| formula | space group | case | method | remark | result |
|---|---|---|---|---|---|
| orthorhombic Sn₄ZnCdO₁₀ | No. 38 | - | DFT-r2SCAN | - | electron effective mass m* 0.23 mₑ |
| orthorhombic Ni₃FeMn₂ | No. 47 | uniaxial strain ∥ [100]: -3% | MEAM (force field) | - | volume 11 Å^3/atom |
| Sn2CSe6 | C222 | - | SevenNet-l3i5 (machine-learned potential) | doubtful: it relaxed to a cell whose proportions differ from the given one's by over 8% | volume 37 Å^3/atom |
| MgCdSn2O6 | Cm | - | DFT-PBE | - | volume 14 Å^3/atom |
| orthorhombic Ga₂Tl₂SeTe₃ | No. 42 | - | PW91 | - | calculated E_gap 0.2 eV |
| monoclinic V₃TiO₈ | No. 10 | external pressure of 10 GPa | DFT-r2SCAN | - | a-axis length 4.483 Å; b 2.841 Å; unit cell dimension c 9.040 Å; ρ_calc 4.741 g/cc; mean nearest-neighbour distance 1.887 Å; smallest first-neighbour distance of oxygen 1.855 Å |
| Sr3P4 | Fdd2 | +3% uniaxial strain along [001] | DFT-PBEsol | - | maximum distance from P to its first-shell neighbors 2.296 Å; mean transverse normal strain -0.683 % |
| AuBe5-type Ni₅Zr | - | - | PET-OMat-S (machine-learned potential) | - | volume 12 Å^3/atom |
| Cu3Fe3MoO8 | R-3m | - | PBE+U | - | net spin moment 0.9 μ_B/atom |
| monoclinic GaSbTe₃ | No. 8 | external pressure of 1 GPa | DFT (LDA) | - | DOS within ~0.2 eV of E_F 0.348 states/eV per atom |
| HfGeTi2O8 | Pmm2 | -2% biaxial strain in the (001) plane | r2SCAN+rVV10 | - | calculated E_gap 3.3 eV |
| tetragonal YNaAsBr | No. 123 | (001)-plane biaxial strain: -3% | DFT-PBEsol | - | a-axis length 3.922 Å; unit cell dimension c 6.036 Å; ρ_calc 4.769 g/cc; mean nearest-neighbour distance 2.774 Å; smallest first-neighbour distance of sodium 2.774 Å; maximum distance from Na to its first-shell neighbors 3.018 Å |
| rhombohedral SrBaNI | No. 160 | - | PET-OMAD-S (machine-learned potential) | - | volume 28 Å^3/atom |
| Al4BiAs2Sb | R3m | - | MACE-MPA-0 (machine-learned potential) | - | elastic stiffness coefficient c44 21.33 GPa |
| AlB2-type ScB₂ | - | - | DFT (LDA) | - | DOS within ~0.2 eV of E_F 0.309 states/eV per atom; average electron speed at the Fermi level 5.995 10⁵ m/s |
| Mo2SSe3 | P3m1 | - | rev-vdW-DF2 | - | E_form -0.5 eV/atom |